Computed values

| Crystal | Space group | Functional | Theoretical E$_g$ [eV] |
|---|---|---|---|
| Bi$_2$As$_3$P$_3$S$_{12}$ | #6 | GLLB-SC | 1.32 |
| TaSn | #191 | r2SCAN | 0.00 |